DFT results

gas-phase dissociative electron attachment e⁻ + As(NMe2)2 → As(NMe2) + NMe2⁻; CCSD(T)//ωB97X-D3(BJ) (remark: not checked against measurements; a ground state's spin is unsure); thermochemical reaction threshold ΔE(0 K) 1.87 eV
thermal ALD of Rh on Rh(111) from Rh(hfac)(CO)2, then chd, doses: 10 Pa for 2 s then 100 Pa for 10 s, with 5 s purges, chd: 1,3-cyclohexadiene, hfac: hexafluoroacetylacetonate; a mean-field microkinetic model on r2SCAN+rVV10//rev-vdW-DF2 (worse than guessing on published processes) (remark: this model missed its lab check; the model has no sink for the precursor's carbon, so any that stays limits growth; the slab's lower magnetic state isn't used; no growth of Rh, with solid C favoured; that may be false, as this functional puts deposition too far uphill); net Rh GPC at 100 °C 0.0066 atoms/nm²; net Rh GPC at 300 °C 0.0064 atoms/nm²; net Rh GPC at 400 °C 0.00 atoms/nm²
α-cristobalite SiO$_{2}$(101) surface with 4.9 single silanol groups per nm², band of the antisymmetric Mo-Cl stretch of Cl bonded to Mo (one mode per cell) at the reacting site after the step O-MoCl4* + NH3 → O-MoCl3(NH2)* + HCl (earlier: MoCl5 binds at O-H and loses Cl as HCl), slab model with a cell area of 1.6 nm²; DFT (PBEsol) (remark: such values missed their lab check in r2SCAN+rVV10; the product may have lower forms); harmonic frequency 414 1/cm
bare TiN(100), reaction MoOCl4 → MoOCl3* + Cl* at a full inhibitor layer of acetylacetone (enol) (bound by Hacac → C5H7O2* + ½ H2; 3.4 per nm²), less one molecule per cell,, 1.78 nm² cell; rev-vdW-DF2//r2SCAN+rVV10 (remark: not checked against measurements; from a constrained structure, not a true saddle; its electronic state is in doubt); energy of the transition state with respect to the separated reactants -2.34 eV; inhibitor-induced shift in transition-state energy (inhibited minus uninhibited surface, each at its best site) 2.12 eV